Q: What does PBEsol give for As3 Ga4 N1 (Pm-3m, #221)?
A: The E_f is 0.26 eV atom⁻¹.

Q: What does HSE06 give for Au2 Cu1 Pb1 Se4 (I-42m, #121)?
A: The theoretical E_gap is 0.00 eV.

Task: estimate the r2SCAN result for Cs2 F5 Na1 Nb1 O1 (I4mm, #107) (uniaxial strain ∥ [110]: +1%).
Answer: theoretical E_gap 0.00 eV

Task: estimate the r2SCAN result for Cu3 Ni4 (I4/mmm, #139) (-0.75% isotropic strain within the (001) plane).
Answer: a-axis length 2.463 Å, unit-cell edge length c 24.98 Å, ρ 9.321 g cm⁻³, avg. NN distance rNN 2.441 Å, shortest Cu–neighbor distance in the first coordination shell 2.463 Å and maximum first-shell bond length around copper 2.542 Å

Q: What does PBEsol give for tantalum diarsenide (TaAs2) (C2/m, #12) (uniaxial strain ∥ [010]: +1.5%)?
A: The cell volume per atom is 17.9 Å³/atom.

Task: estimate the PBEsol result for Nb6AlPb (Pm-3).
Answer: cell volume per atom 17.9 Å³/atom

Q: What does r2SCAN give for Cs1 S2 Sc1 (P63/mmc, #194) (under 2 GPa)?
A: The theoretical E_gap is 2.00 eV.

Q: What does mBEEF give for MoPdS4 (P21/c) (on the lattice of MoPdSe4)?
A: The electronic DOS in a window of about ±0.4 eV centered on the Fermi energy is 0.592 states/eV per atom.

Q: What does RPA@r²SCAN give for PtPd2In (P4/mmm)?
A: The E_f is -0.48 eV atom⁻¹.

Q: What does r²SCAN+D3(BJ) give for Fe1 Mn1 Se2 (P-4m2, #115)?
A: The cell volume per atom is 18.5 Å³/atom.

Task: estimate the HISS result for Mg2 Rh4 Si3 Sn1 Y2 (C2/m, #12) (remark: doubtful: it includes the strain energy of another functional's geometry).
Answer: relative energy vs. Cm ordering 9.543 meV per atom

Task: estimate the PET-OMAD-S (machine-learned potential) result for Ag1 Ba1 Bi1 Sr1 (F-43m, #216) (remark: without LO-TO splitting).
Answer: maximum zone-center phonon frequency (no LO-TO splitting) 97 1/cm

Q: What does SevenNet-l3i5 (machine-learned potential) give for Cs1 K1 O2 (C2/c, #15)?
A: The E_f is -1.02 eV atom⁻¹.

Task: estimate the MACE-MPA-0 (machine-learned potential) result for As2 Cs5 Rb1 (P3m1, #156) (remark: without LO-TO splitting).
Answer: maximum zone-center phonon frequency (no LO-TO splitting) 83 1/cm

Q: What does HSE06 give for Pt5 Sb1 Sn1 (P4/mmm, #123) (under 12 GPa)?
A: The electronic DOS in a window of about ±0.2 eV centered on the Fermi energy is 0.280 states/eV per atom.

Q: What does r2SCAN give for Co1 Hf1 Nb1 Si2 (C2/m, #12) (+3% isotropic strain within the (010) plane)?
A: The maximum first-shell bond length around silicon is 2.873 Å and the out-of-plane strain ε⊥ for the (010) orientation is -2.974 %.

Task: estimate the r2SCAN result for Co1 Mn5 (Amm2, #38).
Answer: electronic DOS in a window of about ±0.2 eV centered on the Fermi energy 1.215 states/eV per atom

Q: What does r2SCAN give for Co1 Ni2 Ru5 (I4/mmm, #139) (under 8 GPa)?
A: The electronic DOS in a window of about ±0.2 eV centered on the Fermi energy is 1.015 states/eV per atom, the spin polarization around the Fermi energy is 4.47 % and the maximum local spin moment is 1.651 Bohr magnetons.

Q: What does HSE12s give for Ag1 Y1 (Cmcm, #63)?
A: The theoretical E_gap is 0.00 eV.
Measurements on Ag1 Y1 (B2 (CsCl type), Pm-3m) find a band gap of 0 eV (a metal, no gap).

Task: estimate the PBEsol result for Bi2 Mg7 (P-31m, #162) (cell parameters taken from In7Bi2) (remark: doubtful).
Answer: electronic DOS in a window of about ±0.2 eV centered on the Fermi energy 0.617 states/eV per atom

Q: What does r2SCAN give for Si4 Ta1 Ti2 Zr1 (Pmmm, #47)?
A: The electronic DOS in a window of about ±0.2 eV centered on the Fermi energy is 0.507 states/eV per atom.

Q: What does MACE-MPA-0 (machine-learned potential) give for As3 Ga1 In3 P1 (P4/mmm, #123) (-2.4% isotropic strain within the (001) plane)?
A: The cell volume per atom is 21.2 Å³/atom.

Q: What does HSE06 give for Bi1 Li1 O6 Sc2 (R3, #146) (-2.25% isotropic strain within the (0001) plane)?
A: The theoretical E_gap is 4.08 eV.

Task: estimate the SevenNet-l3i5 (machine-learned potential) result for Hf2 Mn1 Pt9 (P4/mmm, #123).
Answer: E_f -0.85 eV atom⁻¹